Simulation summary

* ordered Hf₀.₅Ti₀.₅N (R-3m): r²SCAN product of resistivity and electron mean free path along the least favourable axis 8.72 ×10⁻¹⁶ Ω m²
* Ag3Bi (Pmmn): r²SCAN formation energy per atom 0.1 eV/atom